Computed values

Q: What does DFT (PBEsol) give for trigonal NbWAl2N4 (No. 156)?
A: The electronic DOS in a window of about ±0.4 eV centered on the Fermi energy is 0.548 states/eV per atom.

Task: estimate the DFT (PBEsol) result for TaWO4 (P-421m) (+1.5% uniaxial strain along [100]).
Answer: electronic DOS in a window of about ±0.4 eV centered on the Fermi energy 0.376 states/eV per atom, energy relative to the unstrained structure 1.330 meV atom⁻¹ and uniaxial tensile stress (negative in compression) 2.633 GPa

Q: What does DFT (PBEsol) give for tetragonal NbP4 (No. 123)?
A: The electronic DOS in a window of about ±0.4 eV centered on the Fermi energy is 0.383 states/eV per atom.

Q: What does r2SCAN+rVV10 give for pyrite-type palladium disulfide (No. 205)?
A: The electronic DOS in a window of about ±0.4 eV centered on the Fermi energy is 0.541 states/eV per atom.

Task: estimate the DFT (PBE) result for monoclinic ordered TiSi0.625Ge0.375 (No. 6) (ε = +3% along [010], all other strain components zero).
Answer: electronic DOS in a window of about ±0.4 eV centered on the Fermi energy 0.737 states/eV per atom, energy relative to the unstrained structure 8.389 meV atom⁻¹ and uniaxial tensile stress (negative in compression) 5.707 GPa

Task: estimate the r2SCAN+rVV10 result for orthorhombic Cu3Ni3P4Cl4 (No. 44).
Answer: electronic DOS in a window of about ±0.4 eV centered on the Fermi energy 0.554 states/eV per atom

Q: What does DFT (PBEsol) give for trigonal PbSi7C4Ge4 (No. 156)?
A: The electronic DOS in a window of about ±0.4 eV centered on the Fermi energy is 0.272 states/eV per atom.

Task: estimate the DFT (PBEsol) result for Cu3S2Se (P-6m2) (+1.2% uniaxial strain along [0001]).
Answer: electronic DOS in a window of about ±0.4 eV centered on the Fermi energy 0.303 states/eV per atom and energy relative to the unstrained structure 0.734 meV atom⁻¹